First-principles data

Formula; Symmetry; Case; Method; Remark; Result; measured
ordered Mg0.8Zn0.2O; I4/m, No. 87; neutral oxygen-site vacancy (next to 4 Mg and 2 Zn), cell size N_atoms = 40; HSE06@PBE; -; "calculated widest gap near the Fermi level 3.271 eV; calculated gap between filled and empty levels 3.271 eV"; -
Al2BGa3N6; P3m1, No. 156; -; GGA-PBEsol; -; "density 4.948 g/cm³; mean distance to the nearest neighbour 1.782 Å; lattice constant a 6.102 Å; lattice constant c 7.450 Å; mean distance from B to its 4 nearest neighbours 1.646 Å; mean distance from Ga to its 4 nearest neighbours 1.943 Å"; -
WC-type VN; P-6m2; (11-20) surface, 9.5 Å film; DFT-LDA; -; work function 4.45 eV; VN (Fm-3m): work function 3.56 eV
beta-Ge3N4; P63/m, No. 176; neutral germanium on the nitrogen site (site 2 of 2), supercell of 28 atoms, under germanium-rich conditions; DFT-LDA; doubtful: it includes the strain energy of another functional's geometry; formation energy 3.73 eV; -
As3NSi3 (0001) surface; P63/m, No. 176; 9.6 Å thick; GGA-PBEsol; -; ionization energy 5.28 eV; -
bcc In; -; -; DFT-LDA; -; "density of states within about 0.2 eV of the Fermi level 0.448 states/eV per atom; mean Fermi velocity 15.14 10⁵ m/s"; -
ordered ZnS0.2Te0.8; R3m, No. 160; substitutional gallium impurity at the zinc site (site 2 of 5), substituted fraction x = 1/20; GGA-PBEsol; -; substitution energy 0.75 eV; -
Nb3S8Sn; -; two-dimensional structure; GGA-PBE; -; density of states within about 0.4 eV of the Fermi level 0.470 states/eV per atom; -
MnNiTe2; R-3m; -; GGA-PBEsol; -; magnetic moment 0.83 μB per atom; -
ordered Hf0.5Ti0.5O2 (001) surface; P21, No. 4; 5.0 Å thick; GGA-PBEsol; -; electron affinity 2.04 eV; -
ordered Ti0.4Zr0.6N; Immm, No. 71; -; DFT-LDA; -; density of states within about 0.4 eV of the Fermi level 0.367 states/eV per atom; -
SSeTeZn3; P3m1, No. 156; neutral tellurium on the sulfur site, cell size N_atoms = 24; GGA-PBEsol; -; "calculated widest gap near the Fermi level 0.511 eV; calculated gap between filled and empty levels 0.511 eV"; -
ordered Cd0.5Mg0.5Te; P3m1, No. 156; substitutional antimony impurity at the tellurium site (next to 1 Cd and 3 Mg), substituted fraction x = 1/18; GGA-PBE; doubtful: the moment doesn't fit the electron count, so bands are partly filled on this k-mesh; "net spin moment of the cell 0.514 μB; largest spin moment on one atom 0.101 μB"; -
Hf2ZrSe6; P-3m1; -; PBE+D3(BJ); -; "lattice constant a 3.732 Å; lattice constant c 18.16 Å"; -
Sc6Se3TeS5; -; sheet; GGA-PBEsol; -; formation energy -1.72 eV per atom; -
ordered Ga0.8Al0.2P0.8As0.2; R3m, No. 160; -; SevenNet-l3i5 (machine-learned potential); -; formation energy -0.45 eV per atom; -